DFT results

When NaScTiO4 (space group Pmc21) is calculated with r2SCAN+rVV10, the net magnetic moment is 0.00 μB/atom.
When ZrTc2 (space group P63/mmc) is calculated with PBEsol, the bulk modulus is 234 GPa.
We ran r2SCAN on the (11-22) facet of niobium cobalt germanide Nb2Co3Ge (space group P63/mmc, No. 194) (remark: on (11−22), with the saddle 0.54 eV below the gas) and found that its barrier to splitting gaseous H2O in r2SCAN is 0.00 eV.
When osbornite (titanium nitride) is calculated with r2SCAN, Reuss's bound at 300 K, the Reuss bulk modulus at 300 K by r2SCAN is 284.0 GPa. Experiment gives it a bulk modulus of 318 GPa (rock-salt).
We ran the study of a defect (r2SCAN, against HSE06's band edges) on Co_Ti in hafnium titanium oxide HfTi3O8 (space group P2/c, No. 13) and found that its defect's formation energy in mid-gap, under the growth that favours it is 1.08 eV.
We ran r2SCAN+rVV10 on Ge5TeSe4 (space group C2/m, No. 12) and found that its calculated band gap is 0.11 eV.
When the tantalum manganese silicide TaMnSi (space group P-62m, No. 189) is calculated with r2SCAN, the largest atomic moment is 2.56 μB, the magnetisation is 0.00 T, the size of the spin polarisation at Fermi level is 0.00 % and the lead of parallel spins over the best other order is -138 meV per magnetic atom.
We ran r2SCAN on NdPtAl3 intermetallic (space group I4mm, No. 107) and found that its density is 7.05 g/cm³, its energy above competing phases is 4 meV/atom and its states at Fermi level is 0.43 per eV per atom.
We ran RPBE on the (111) facet of PuIn7 intermetallic (space group Fm-3m, No. 225) and found that its adsorption energy of H by RPBE is 0.17 eV.
When Li2CaSiSe4 (space group I-42m, No. 121) is calculated with r2SCAN+rVV10, the bulk modulus is 41 GPa.
When the (001) surface of BaSiO3 (space group P212121) is calculated with HSE06, as a correction to r2SCAN, the electron affinity by HSE06 is -0.08 eV and the ionisation energy by HSE06 at the most stable face is 6.27 eV.
We ran HSE06 on the magnesium vanadium oxide Mg2VO3 (space group C2/m, No. 12) and found that its formation energy is -2.70 eV/atom.
We ran r2SCAN+rVV10 on In4AsP3 (space group Amm2, No. 38) and found that its density is 4.98 g/cm³, its energy above competing phases is 4 meV/atom and its cohesive energy is 3.38 eV/atom.
We ran r2SCAN on DyCuOSe (space group P4/nmm, No. 129) and found that its formation energy is -2.21 eV/atom.
When interstitial Cu in ZnCN2 (space group I-42d) is calculated with the study of a defect (r2SCAN, against HSE06's band edges), the defect's formation energy in mid-gap, under the growth that favours it is 2.51 eV and the interstitial's formation energy in mid-gap, from its element is 2.13 eV.
When Li_i in mercury zinc sulfide Hg3ZnS4 (space group P-43m, No. 215) is calculated with the study of a defect (r2SCAN+rVV10, against HSE06's band edges), the defect's formation energy in mid-gap, under the growth that favours it is -0.09 eV and the interstitial's formation energy in mid-gap, from its element is -2.12 eV.
We ran HSE06 on Gd7BiNi8O16 (space group C2/m) (remark: the magnetic order is undecided) and found that its largest atomic moment is 6.88 μB, its magnetisation is 0.16 T and its lead of parallel spins over the best other order is -6 meV per magnetic atom.
When the (010) facet of scandium cobalt silicide Sc3Co2Si3 (space group Cmcm, No. 63) is calculated with r2SCAN, the surface energy is 1.36 J/m2.
We ran r2SCAN on VMnCoGa intermetallic (space group P-43m, No. 215) and found that its energy of the cheapest swap of two unlike atoms is -0.45 eV.
We ran r2SCAN on O_i in MnCo2 intermetallic (space group P-3m1, No. 164) and found that its binding energy of one added O atom is 0.81 eV, its volume that one added O atom takes up is 11.6 Å³ and its change of the cell's net moment with one O atom added is 1.26 μB.
When Cu3AsSe4 (space group I-42m, No. 121) is calculated with r2SCAN, the density is 5.64 g/cm³, the energy above competing phases is -8 meV/atom, the cohesive energy is 3.28 eV/atom and the states at Fermi level is 0.25 per eV per atom. Measurements on it find a density of 5.61 g/cm³.
When the silver gallium selenide AgGa5Se8 (space group P-42m, No. 111) is calculated with r2SCAN+rVV10, the elongation of the equilibrium shape is 1, the flatness of the equilibrium shape is 1.585, the share of the equilibrium shape on its main form of face is 35 %, the mean surface energy of the equilibrium shape is 0.54 J/m², the formation energy of a 5 nm particle is -0.528 eV per atom and the sphericity of the equilibrium shape is 0.91.
When Zr2Si (space group I4/mcm) is calculated with r2SCAN, the density is 6.01 g/cm³, the energy above competing phases is -46 meV/atom, the cohesive energy is 6.17 eV/atom and the states at Fermi level is 0.44 per eV per atom. When Zr2Si (I4/mcm) is measured, the density is 5.99 g/cm³ (tetragonal, theoretical density).
When the (10-1) facet of hafnium tin oxide Hf7SnO16 (space group P1, No. 1) is calculated with r2SCAN, the surface energy is 1.46 J/m2.
When InGeO3 (space group P-31m, No. 162) is calculated with r2SCAN, the volume is 14.6 Å³/atom.
We ran r2SCAN on BaAu2 intermetallic (space group P6/mmm, No. 191) and found that its formation energy is -0.82 eV/atom.
We ran r2SCAN+rVV10 on the cadmium zinc selenide Cd4ZnSe5 (space group R3m, No. 160) and found that its density is 5.56 g/cm³, its energy above competing phases is 17 meV/atom and its cohesive energy is 2.77 eV/atom.
When thallium calcium bromide (TlCaBr3) (space group Cmcm, No. 63) is calculated with r2SCAN+rVV10, the net magnetic moment is 0.00 μB/atom.
We ran HSE06 on the indium tin sulfide In2SnS (space group I-42d, No. 122) and found that its calculated least direct gap is 0.27 eV and its calculated band gap with spin-orbit coupling is 0.19 eV.
When the scandium zirconium nitride Sc2Zr4N3 (space group P42/mnm, No. 136) is calculated with r2SCAN, the formation energy is -1.35 eV/atom.
When CuInTeS (space group I212121, No. 24) is calculated with HSE06, the calculated band gap is 0.78 eV.
We ran r2SCAN, against HSE06's band edges on Si_i in bismuth tantalum oxide BiTa7O19 (space group P-6c2, No. 188) and found that its defect's donor level, below the conduction-band bottom is 0.59 eV and its defect's deepest level, from the nearer band edge is 1.13 eV.